According to HSE, a neutral In vacancy (site 4 of 8) in In8N5As3 (P3m1) (48-atom cell, from the pure elements) (remark: doubtful: it includes the strain energy of another functional's geometry) has a defect formation enthalpy ΔH_f of 0.15 eV.

At the vdW-DF level, Zr₂PbC (zirconium lead carbide) (P6₃/mmc) (remark: doubtful: it includes the strain energy of another functional's geometry) shows an E_form of -0.70 eV/atom.

At the LDA level, the (110) surface of Sc-Hf-Ag compound ScHfAg₄ (P4/mmm) (9.9 Å film) (remark: doubtful: it includes the strain energy of another functional's geometry) shows a surface formation energy of 1.67 J/m^2.

According to HSE12, the (110) surface of WPd4Au (Pmmm) (4.5 Å film) has a work function φ of 4.96 eV.

At the r²SCAN level, a substitutional platinum impurity at the iridium site in La-Ir-Ga compound La₂Ir₃Ga (R3̄m) (1 in 12) shows a ΔE_sub of -0.65 eV.

According to HSE12s, a substitutional bromine impurity at the selenium site (site 3 of 7) in Ga₅Al₃TeSe₇ (P3m1) (1 in 21) (remark: doubtful) has a calculated width of the largest electronic gap close to E_F of 0.595 eV and a total spin moment per cell of 1 μB.

At the AM05 level, the (110) surface of Nb-Ni compound Nb₃Ni₂ (I4/mmm) (9.0 Å film) (remark: doubtful: it includes the strain energy of another functional's geometry) shows a surface formation energy of 2.43 J/m^2.

According to r²SCAN, CuGaSTe (Cc) has a volume of 22.6 Å3/atom.